Simulation summary

When CuAu-type NbIr ((110) in-plane biaxial strain of +1.6%, no out-of-plane cell relaxation) is calculated with r2SCAN, the mean distance to the closest neighbouring atom is 2.821 Å, the distance from niobium to the closest atom in its first coordination shell is 2.821 Å and the maximum first-shell bond length around niobium is 2.884 Å.
When In$_{5}$PSb$_{4}$ (Imm2) is calculated with PBEsol, the E$_{form}$ is -0.08 eV atom⁻¹.